Computed values

| crystal | space group | theory | shear modulus of elasticity [GPa] | modulus of elasticity [GPa] |
|---|---|---|---|---|
| ZnTi5N6 | C2/m | PBEsol | 176 | 438 |